At the r2SCAN meta-GGA level, orthorhombic (H₃O)LiSO₄ in No. 33 shows a modulus of elasticity in shear of 16 GPa and a Young's modulus E of 41 GPa.